First-principles data

According to HISS, an O vacancy with added Cl near the interface of amorphous La2O3 on amorphous SiO2 (0.5 Å into the amorphous La2O3 from interface 1) (remark: one site in one model; includes a wider rearrangement of the stack; its depth differs with its charge; not checked against measurements) has a chlorine binding energy (positive when bound, relative to the free atom) for a charge-conserving reaction at q = 0 of 2.73 eV and an Eb(Cl) at EF = EC of a-La2O3 (vs. free Cl atom, Eb > 0 means bound) of 4.58 eV.
According to rev-vdW-DF2, the band of the C-H stretch of CH3 bonded to N (the higher in wavenumber of 2 such; 2 modes per cell) at the reacting site before the step NMe2* → MeN=CH2* + H* (earlier: NMe2 is adsorbed alone) on bare Mo(110) (1.1 nm² cell) has a mean bond length ⟨r⟩ of the stretching bonds of 1.108 Å.
At the HISS level, an As vacancy near the HfO2/Ga-terminated GaAs(001) interface (1.8 Å into the GaAs from interface 1, the upper cation-terminated (001) face of GaAs against HfO2, at a site bonded to 4 Ga) (remark: one site in one model; a metastable level in HSE06; the defect moves or rebonds away from this site; includes a wider rearrangement of the stack; not converged with the cell's size; the same calculation in HSE06 missed its lab check) shows a thermodynamic charge transition level ε(-2/-3) referenced to the GaAs valence band maximum of 0.45 eV.
At the r2SCAN+rVV10 level, the ligand transfer F* + Si(CH3)3(NMe2) → NMe2* + SiF(CH3)3, which hands NMe2 to the added Zr atom (originally bonded to 6 F) on β-phase ZrF4(100) with a single added ZrF4 unit (1.54 nm² cell) shows a zero-point energy correction to the activation barrier, relative to the adsorbed state of -0.02 eV, a ΔZPE‡ (separated reactants → TS) of -0.01 eV, a zero-point energy correction to the pre-reaction adsorption energy of 0.02 eV and a zero-point energy correction to the reaction energy, from separated reactants to separated products of 0.01 eV.